compound	space group	theory	result
Sr₂Ca₂Bi₂Cu₃O₁₀	No. 139	r²SCAN+U	sizes of spin moments (with spin-orbit coupling, Cu) 0.51 μB
AcRhTeO₆	No. 149	HSE06	computed band gap 3.77 eV
Fr₂Pb(NO₃)₂Cl₂	No. 141	r2SCAN	energy above hull 0.0 meV/atom; density 5.10 g/cm³; formation energy with spin-orbit coupling -1.116 eV/atom
CaLaPtAg	No. 38	r2SCAN	elastic constant (C11) 99.1 GPa; elastic constant (C12) 59.1 GPa; elastic constant (C13) 51.8 GPa; elastic constant (C22) 87.0 GPa; elastic constant (C23) 36.9 GPa; elastic constant (C33) 80.3 GPa
Sr₄AlSi₃	No. 25	r2SCAN	mean interband ε2 from 800 to 2500 nm 9.2
Ca₂PdAl₃	No. 194	r2SCAN	states at the Fermi level 0.36 per eV per atom
Sr₂BiNiO₆	No. 14	r²SCAN+U	states at Fermi level with spin-orbit coupling 0.02 per eV per atom
Rb₃Ac₃PuO₈	No. 166	r²SCAN+U	magnetisation 0.14 T
La2CuAg3Sn4	P-4m2	r2SCAN	permittivity at 633 nm (ε1) -0.47; permittivity at 633 nm (ε2) 19
Sr₃Au₄Zn₇	No. 12	r2SCAN	width of hyperbolic range 0.00 eV; mean interband ε2 from 800 to 2500 nm 47
Eu5Pd2	C2/c	r2SCAN	magnetisation 1.93 T; spin polarisation at Fermi level 43 %
YZn₃As₃	No. 40	r2SCAN	electron density of states mass 1.7 m_e; effective density of conduction states at 300 K 5.7e+19 per cm³; distance to the next conduction band 0.00 eV; hole mass 0.35 m_e; hole density of states mass 0.43 m_e; effective density of valence states at 300 K 7.1e+18 per cm³
Ba₄VN₄	No. 2	r2SCAN	formation energy -1.04 eV/atom
Ba₂SrYO₄	No. 10	r2SCAN	bulk modulus 98 GPa
Gd3MnAlS7	P63	r2SCAN	distance to the next valence band of its spin 0.00 eV
Y₃ZnGa₁₂	No. 123	r2SCAN	volume 18.6 Å³/atom
LiCuPaTe3	Cmcm	r²SCAN+rVV10	electrons per atom (filled shells, Cu 3d) 9.8; band centre from the valence band top (filled shells, Cu 3d) -3.27 eV; electrons per atom (filled shells, Pa 6d) 2.9; electrons per atom (filled shells, Pa 5f) 1.8; band centre from the valence band top (filled shells, Pa 5f) -1.37 eV; electrons per atom (filled shells, Te 5s) 1.7
Mg₃CrH₈	No. 19	r²SCAN with spin–orbit coupling	valence spin splitting 4 meV; conduction spin splitting 3 meV
Ba2Bi2S5	C2/m	r²SCAN+rVV10	shear modulus 18.8 GPa; Young's modulus 50.3 GPa; Poisson ratio 0.34; density 5.27 g/cm³; hydrostatic bulk modulus 51.8 GPa; universal anisotropy index 2.0
Ag3ZnF6	P21/c	r2SCAN	energy above hull 15 meV/atom; cohesive energy 3.17 eV/atom; density 6.16 g/cm³
La₈NiGa₂	No. 12	r2SCAN	interband ε2 (3 eV) 12; interband ε2 (5 eV) 4.8
Cs₂CeCl₆	No. 164	r²SCAN+rVV10	distance to the next valence band 0.00 eV
BaGa₃Ge	No. 107	r2SCAN	quadrupole coupling size (Ge) 0.527 MHz; highest NQR line (Ge) 0.088 MHz
Ba₂RhSbO₆	No. 225	r2SCAN	computed band gap with spin-orbit coupling 0.00 eV